Relaxed structures from a DFT study of Ga on P's site at the P core of the 30° Shockley partial in BP (F-43m)

They can include metastable forms and reference structures, such as a clean host or a free molecule. Learned potentials proposed many of the starting structures, and made any amorphous part.

The defect in the dipole's cell (B288GaP287, charge -2), relaxed in r2SCAN:
576
Lattice="17.1489 -15.7539 0.7958 16.2748 15.7539 -0.6512 0 0 12.8304" pbc="T T T"
B 10.004 5.565 -0.211
P 10.012 7.542 -0.244
B 11.879 8.195 -0.154
B 22.995 8.19 -0.196
P 13.768 4.907 -0.1
P 19.335 4.909 -0.083
B 15.622 5.56 -0.081
B 21.172 5.572 -0.125
P 15.606 7.524 -0.094
P 21.156 7.525 -0.135
B 17.459 8.175 -0.09
P 17.466 10.137 -0.069
P 11.896 10.167 -0.135
B 13.769 10.81 -0.076
B 19.313 10.788 -0.088
P 17.544 2.289 -0.013
B 13.818 2.941 -0.047
B 19.377 2.949 -0.039
P 19.341 12.749 -0.036
P 13.818 12.776 -0.014
B 15.69 13.432 0.01
P 10.323 -0.365 0.139
P 15.79 -0.333 0.086
B 12.122 0.313 0.075
B 17.619 0.325 0.067
B 10.366 -2.343 0.242
B 21.469 -2.281 0.213
P 23.418 -5.555 0.362
B 8.581 -5.029 0.382
P 8.579 -3.117 0.373
P 25.292 -2.863 0.408
P 6.72 -5.628 0.467
B 25.288 -4.867 0.451
B 4.894 -2.353 0.582
B 27.21 -2.254 0.729
P 4.964 -0.358 0.67
B 3.186 0.341 0.782
P 32.969 -0.334 0.923
B 31.151 0.335 0.968
P 3.382 2.324 0.972
P 27.367 -0.284 1.089
B 5.218 2.99 1.115
P 5.293 4.91 1.123
B 27.599 3.023 1.228
P 27.62 4.965 1.257
B 7.184 5.541 1.257
B 9.068 8.21 1.324
P 9.176 2.26 1.431
P 25.768 2.394 1.411
P 10.966 4.902 1.427
B 23.935 5.608 1.373
P 23.924 7.548 1.38
B 11.023 2.928 1.511
B 22.141 2.967 1.505
P 16.559 4.906 1.532
P 22.106 4.926 1.466
B 12.825 5.563 1.485
B 18.405 5.56 1.521
P 12.814 7.534 1.466
P 18.386 7.521 1.509
B 14.677 8.183 1.506
B 20.232 8.174 1.481
P 20.232 10.129 1.496
P 14.69 10.15 1.528
B 16.55 10.801 1.545
P 7.663 -0.523 1.568
B 20.405 0.333 1.643
P 14.763 2.287 1.583
P 20.317 2.296 1.565
B 16.606 2.943 1.579
P 16.592 12.768 1.602
B 18.447 13.427 1.593
B 16.825 -12.773 1.744
P 13.022 -0.342 1.711
P 18.574 -0.329 1.673
P 24.075 -0.276 1.668
B 9.381 0.302 1.708
B 14.853 0.323 1.681
P 14.969 -13.433 1.752
P 16.87 -10.809 1.805
B 18.731 -10.157 1.822
P 18.747 -8.19 1.847
B 15.036 -7.53 1.843
P 15.02 -5.57 1.832
B 16.865 -4.914 1.822
P 11.286 -2.978 1.847
P 16.822 -2.951 1.776
B 13.111 -2.306 1.789
B 18.665 -2.293 1.773
B 13.186 -10.14 1.853
P 13.191 -8.186 1.871
B 20.61 -7.537 1.888
P 20.601 -5.567 1.872
B 11.319 -4.938 1.886
B 22.462 -4.903 1.931
P 22.43 -2.93 1.864
B 24.282 -2.233 1.923
P 24.351 -8.222 2.032
B 9.499 -7.565 1.969
P 9.491 -5.623 1.975
B 7.647 -2.424 1.958
B 25.762 0.535 1.986
P 26.232 -5.553 2.098
B 5.802 -4.982 2.096
P 5.809 -3.037 2.124
B 28.115 -4.921 2.253
P 28.154 -2.949 2.32
B 6.019 0.307 2.258
B 30.056 -2.313 2.394
P 2.273 -0.337 2.364
B 0.452 0.333 2.417
P 30.245 -0.333 2.558
B 28.465 0.337 2.635
P 6.191 2.274 2.621
P 28.513 2.332 2.775
B 8.128 2.865 2.934
P 8.13 4.866 2.904
B 26.699 5.616 2.882
B 24.839 3.114 2.977
P 24.841 5.014 2.972
B 10.004 5.547 2.995
P 10.004 7.536 2.963
B 23.002 8.18 3.012
P 11.973 2.279 3.148
P 23.056 2.333 3.113
P 13.769 4.907 3.109
P 19.34 4.908 3.124
B 15.623 5.561 3.128
B 21.178 5.57 3.081
P 15.608 7.526 3.114
P 21.159 7.525 3.072
B 11.875 8.189 3.055
B 17.462 8.178 3.117
P 17.471 10.143 3.137
P 11.891 10.167 3.075
B 13.765 10.808 3.135
B 19.323 10.795 3.118
B 23.09 0.354 3.218
P 17.55 2.289 3.194
B 13.82 2.94 3.169
B 19.385 2.947 3.168
P 13.809 12.776 3.2
P 19.359 12.761 3.166
B 15.681 13.431 3.223
P 17.719 -13.435 3.344
P 15.806 -0.332 3.29
P 21.303 -0.317 3.282
B 12.066 0.315 3.304
B 17.638 0.326 3.27
B 14.072 -12.762 3.383
B 19.582 -12.782 3.361
P 14.102 -10.801 3.436
P 19.652 -10.811 3.429
B 15.951 -10.149 3.419
P 15.962 -8.186 3.442
B 17.815 -7.532 3.447
P 17.801 -5.568 3.435
B 14.09 -4.919 3.436
P 14.049 -2.958 3.393
P 19.611 -2.949 3.402
B 15.883 -2.296 3.368
B 21.457 -2.28 3.423
P 10.226 -0.369 3.367
B 21.525 -10.144 3.493
P 10.428 -8.202 3.547
P 21.54 -8.183 3.518
B 12.266 -7.536 3.487
P 12.253 -5.582 3.478
B 19.654 -4.913 3.456
B 10.35 -2.326 3.453
B 23.416 -7.539 3.601
P 23.42 -5.552 3.569
B 8.553 -4.958 3.59
P 8.536 -2.994 3.583
P 25.305 -2.874 3.609
P 6.718 -5.625 3.676
B 25.294 -4.87 3.655
B 4.939 -2.349 3.774
B 27.234 -2.265 3.919
P 5.083 -0.367 3.871
B 25.799 0.531 3.873
B 3.249 0.322 3.961
P 27.477 -0.297 4.187
P 32.944 -0.335 4.153
B 31.123 0.335 4.203
P 3.377 2.305 4.152
B 5.283 2.935 4.236
P 5.308 4.917 4.304
B 27.613 3.029 4.406
P 25.792 2.389 4.475
P 27.624 4.967 4.456
B 7.19 5.547 4.464
B 9.067 8.211 4.534
P 9.113 2.233 4.645
P 10.955 4.894 4.635
B 23.934 5.608 4.607
P 23.924 7.548 4.603
B 10.989 2.918 4.702
B 22.138 2.968 4.723
P 16.561 4.906 4.739
P 22.104 4.926 4.682
B 12.821 5.556 4.692
B 18.406 5.56 4.728
P 12.811 7.528 4.673
P 18.386 7.52 4.716
B 14.676 8.179 4.713
B 20.23 8.172 4.687
P 14.69 10.147 4.735
P 20.229 10.126 4.706
P 24.18 -0.269 4.764
P 14.77 2.288 4.789
P 20.314 2.297 4.781
B 16.611 2.943 4.787
B 16.552 10.8 4.751
P 16.595 12.766 4.805
B 18.453 13.424 4.795
P 13.04 -0.341 4.901
P 18.564 -0.329 4.897
B 14.865 0.323 4.876
B 20.388 0.332 4.873
P 14.957 -13.433 4.97
B 16.811 -12.772 4.961
P 16.865 -10.807 5.016
B 18.727 -10.153 5.032
P 15.02 -5.57 5.041
B 16.864 -4.913 5.03
P 11.289 -2.978 5.046
P 16.82 -2.951 4.985
B 13.115 -2.305 4.99
B 18.662 -2.292 4.984
B 9.274 0.282 4.983
B 13.188 -10.137 5.057
P 13.192 -8.184 5.078
P 18.745 -8.185 5.057
B 15.036 -7.529 5.05
B 20.607 -7.523 5.101
P 20.601 -5.556 5.083
B 11.321 -4.938 5.087
B 22.467 -4.895 5.137
P 22.441 -2.92 5.068
B 24.306 -2.225 5.114
P 24.352 -8.214 5.239
B 9.499 -7.564 5.164
P 9.491 -5.621 5.161
P 26.229 -5.55 5.308
B 5.795 -4.986 5.305
P 5.796 -3.043 5.349
B 7.623 -2.428 5.26
B 28.109 -4.917 5.465
P 28.144 -2.94 5.537
B 5.909 0.314 5.546
B 30.039 -2.308 5.609
P 2.297 -0.342 5.555
B 0.477 0.331 5.606
P 7.61 -0.533 5.665
P 30.157 -0.324 5.793
P 6.184 2.275 5.85
B 28.313 0.361 5.873
P 28.465 2.338 5.988
P 8.125 4.871 6.119
B 26.704 5.606 6.088
B 8.12 2.873 6.158
B 24.902 2.962 6.177
P 24.873 4.934 6.175
B 10.002 5.545 6.204
P 10.003 7.535 6.171
B 22.996 8.187 6.217
P 11.967 2.278 6.348
P 23.082 2.314 6.315
P 13.769 4.907 6.315
P 19.336 4.909 6.332
B 15.624 5.56 6.334
B 21.173 5.571 6.29
P 15.607 7.524 6.322
P 21.156 7.525 6.279
B 11.875 8.187 6.261
B 17.46 8.176 6.325
P 17.467 10.139 6.346
P 11.892 10.163 6.28
B 13.767 10.806 6.339
B 19.317 10.79 6.327
B 23.225 0.359 6.4
P 17.547 2.289 6.402
B 13.818 2.942 6.369
B 19.38 2.949 6.376
P 13.815 12.774 6.401
P 19.341 12.753 6.378
B 15.687 13.43 6.425
P 17.733 -13.437 6.54
P 15.791 -0.333 6.501
P 21.376 -0.318 6.47
B 12.125 0.314 6.491
B 17.621 0.324 6.481
B 14.045 -12.768 6.595
B 19.607 -12.782 6.563
P 14.093 -10.804 6.645
P 19.655 -10.814 6.633
B 15.945 -10.15 6.628
P 17.802 -5.565 6.643
B 14.086 -4.919 6.644
P 14.044 -2.957 6.602
P 19.616 -2.942 6.608
B 15.879 -2.297 6.577
B 21.469 -2.28 6.628
P 10.329 -0.364 6.561
B 21.53 -10.169 6.696
P 15.96 -8.186 6.65
P 21.544 -8.191 6.717
B 12.264 -7.537 6.694
B 17.813 -7.53 6.655
P 12.247 -5.581 6.686
B 19.655 -4.904 6.664
B 10.366 -2.342 6.657
P 10.422 -8.199 6.754
B 23.416 -7.539 6.809
P 23.418 -5.55 6.778
B 8.579 -5.026 6.792
P 8.577 -3.112 6.789
P 25.292 -2.861 6.824
P 6.72 -5.632 6.88
B 25.289 -4.865 6.866
B 4.906 -2.349 6.984
B 27.209 -2.254 7.145
P 4.958 -0.352 7.118
B 3.173 0.33 7.199
P 32.965 -0.336 7.338
B 31.149 0.335 7.382
P 3.362 2.31 7.371
B 5.272 2.943 7.438
P 27.366 -0.283 7.504
P 5.302 4.92 7.521
B 27.598 3.023 7.644
P 27.619 4.965 7.672
B 7.187 5.548 7.678
B 9.067 8.209 7.741
P 25.768 2.395 7.827
P 10.959 4.898 7.844
B 23.935 5.608 7.788
P 23.924 7.548 7.794
P 9.136 2.242 7.86
B 11.001 2.926 7.909
B 22.142 2.967 7.92
P 16.56 4.905 7.947
P 22.106 4.926 7.881
B 12.822 5.559 7.899
B 18.405 5.56 7.936
P 12.811 7.53 7.882
P 18.386 7.52 7.925
B 14.675 8.18 7.921
B 20.231 8.172 7.895
P 14.688 10.148 7.944
P 20.231 10.127 7.912
P 7.665 -0.537 8.018
P 14.767 2.287 7.995
P 20.318 2.297 7.981
B 16.609 2.943 7.992
B 16.549 10.8 7.96
P 16.59 12.766 8.017
B 18.445 13.423 8.008
P 13.024 -0.342 8.128
P 18.574 -0.329 8.089
P 24.075 -0.275 8.084
B 9.38 0.292 8.133
B 14.855 0.323 8.096
B 20.405 0.333 8.058
P 14.963 -13.433 8.165
B 16.815 -12.773 8.157
P 16.867 -10.808 8.219
B 18.729 -10.155 8.239
P 15.02 -5.57 8.248
B 16.865 -4.913 8.238
P 16.822 -2.95 8.192
B 13.112 -2.306 8.203
B 18.665 -2.292 8.189
B 13.185 -10.14 8.268
P 13.19 -8.185 8.286
P 18.745 -8.187 8.262
B 15.035 -7.53 8.258
B 20.607 -7.527 8.303
P 20.599 -5.56 8.285
B 11.319 -4.938 8.3
B 22.462 -4.901 8.347
P 11.286 -2.977 8.264
P 22.43 -2.929 8.28
B 24.282 -2.233 8.338
P 24.351 -8.215 8.448
B 9.499 -7.564 8.382
P 9.49 -5.622 8.388
B 7.647 -2.437 8.38
B 25.762 0.535 8.402
P 26.231 -5.553 8.514
B 5.801 -4.987 8.505
P 5.808 -3.045 8.538
B 28.115 -4.922 8.668
P 28.154 -2.95 8.736
B 6.017 0.298 8.697
B 30.055 -2.313 8.809
P 2.266 -0.342 8.789
B 0.448 0.331 8.829
P 30.244 -0.333 8.973
P 6.186 2.27 9.044
B 28.465 0.337 9.05
P 28.513 2.333 9.191
P 8.126 4.861 9.329
B 26.699 5.617 9.297
B 8.12 2.862 9.375
B 24.839 3.115 9.393
P 24.84 5.015 9.388
B 10.001 5.544 9.413
P 10.002 7.534 9.38
B 23.002 8.181 9.426
P 23.056 2.334 9.529
P 13.767 4.905 9.523
P 19.339 4.908 9.539
B 15.622 5.559 9.542
B 21.178 5.57 9.496
P 15.606 7.523 9.529
P 21.158 7.524 9.487
B 11.874 8.188 9.471
B 17.46 8.175 9.532
P 11.89 10.166 9.491
B 13.765 10.808 9.55
B 19.319 10.789 9.534
B 23.09 0.354 9.634
P 11.97 2.277 9.556
P 17.55 2.289 9.608
B 13.819 2.939 9.572
B 19.385 2.947 9.583
P 17.469 10.138 9.552
P 13.81 12.776 9.615
P 19.356 12.75 9.58
B 15.682 13.431 9.638
P 17.719 -13.436 9.745
P 15.806 -0.332 9.705
P 21.303 -0.317 9.697
B 12.067 0.314 9.717
B 17.638 0.326 9.685
B 14.073 -12.762 9.799
B 19.581 -12.783 9.775
P 19.652 -10.812 9.843
B 15.951 -10.149 9.835
P 14.049 -2.958 9.809
P 19.611 -2.949 9.818
B 15.883 -2.296 9.784
B 21.457 -2.28 9.839
P 10.227 -0.366 9.795
P 14.102 -10.801 9.852
B 21.526 -10.15 9.908
P 15.962 -8.186 9.857
P 21.541 -8.186 9.919
B 12.266 -7.536 9.902
B 17.815 -7.532 9.863
P 12.252 -5.582 9.893
P 17.801 -5.568 9.851
B 14.09 -4.918 9.851
B 19.654 -4.913 9.872
B 10.351 -2.327 9.868
P 10.427 -8.2 9.962
B 23.416 -7.542 10.019
P 23.42 -5.554 9.985
B 8.555 -4.963 10.003
P 8.539 -3.003 10.007
P 25.305 -2.874 10.025
P 6.717 -5.624 10.091
B 25.293 -4.871 10.071
B 4.93 -2.367 10.175
B 27.234 -2.265 10.334
P 5.071 -0.4 10.297
B 25.799 0.531 10.289
B 3.25 0.324 10.373
P 3.383 2.313 10.55
P 27.477 -0.297 10.603
P 32.944 -0.335 10.569
B 31.123 0.335 10.617
B 5.221 2.958 10.568
P 5.3 4.889 10.709
B 27.614 3.029 10.822
P 25.793 2.389 10.892
P 27.625 4.968 10.871
B 7.186 5.529 10.89
B 23.934 5.61 11.022
P 23.924 7.55 11.019
B 9.066 8.209 10.951
P 9.123 2.242 11.093
B 10.999 2.911 11.104
B 22.137 2.968 11.138
P 10.954 4.892 11.053
P 22.103 4.927 11.097
B 12.819 5.556 11.106
B 18.405 5.56 11.143
P 12.812 7.529 11.089
P 18.385 7.519 11.131
B 14.676 8.179 11.128
B 20.229 8.172 11.103
P 20.228 10.125 11.121
P 24.18 -0.27 11.179
P 14.766 2.287 11.201
P 20.313 2.297 11.197
B 16.608 2.943 11.2
P 16.56 4.906 11.154
P 14.691 10.147 11.15
B 16.552 10.8 11.166
P 16.599 12.767 11.22
B 18.457 13.427 11.211
P 13.039 -0.34 11.316
P 18.564 -0.329 11.313
B 14.864 0.323 11.291
B 20.388 0.332 11.289
P 14.964 -13.433 11.383
B 16.822 -12.773 11.374
P 16.868 -10.808 11.43
B 18.729 -10.155 11.449
B 16.864 -4.914 11.446
P 16.82 -2.951 11.401
B 13.114 -2.305 11.405
B 18.662 -2.293 11.4
B 9.264 0.283 11.397
B 13.189 -10.138 11.473
P 13.192 -8.184 11.494
P 18.747 -8.188 11.471
B 15.036 -7.529 11.466
B 20.61 -7.534 11.513
P 15.02 -5.57 11.456
P 20.603 -5.563 11.496
B 11.321 -4.938 11.502
P 11.29 -2.978 11.463
P 22.441 -2.922 11.484
B 24.306 -2.226 11.529
B 9.498 -7.564 11.58
P 9.491 -5.623 11.578
B 22.468 -4.898 11.553
P 24.351 -8.228 11.657
P 26.228 -5.552 11.723
B 5.794 -4.984 11.721
B 7.637 -2.44 11.68
P 5.797 -3.042 11.765
B 28.109 -4.917 11.881
B 5.884 0.214 11.922
P 28.144 -2.94 11.952
B 30.04 -2.308 12.024
P 2.302 -0.336 11.971
B 0.481 0.332 12.02
P 7.587 -0.538 12.061
P 30.159 -0.323 12.208
B 28.314 0.361 12.288
Ga 6.214 2.279 12.272
P 28.469 2.338 12.403
P 8.15 4.852 12.545
B 26.704 5.607 12.503
B 8.229 2.896 12.624
B 24.901 2.962 12.592
P 24.873 4.934 12.59
P 23.082 2.314 12.73
B 23.225 0.359 12.815
P 11.97 2.278 12.762
P 21.376 -0.319 12.885
P 17.748 -13.437 12.956
B 14.051 -12.768 13.01
B 19.622 -12.784 12.98
P 19.66 -10.819 13.047
B 15.948 -10.152 13.043
P 14.043 -2.957 13.017
P 19.617 -2.946 13.024
B 15.878 -2.297 12.992
P 14.095 -10.804 13.06
B 21.533 -10.183 13.111
P 15.961 -8.187 13.065
P 21.547 -8.205 13.131
B 12.264 -7.537 13.11
B 17.815 -7.533 13.07
P 12.247 -5.582 13.101
P 17.803 -5.568 13.058
B 14.086 -4.919 13.06
B 19.657 -4.911 13.079
P 10.422 -8.199 13.17
B 23.416 -7.545 13.224
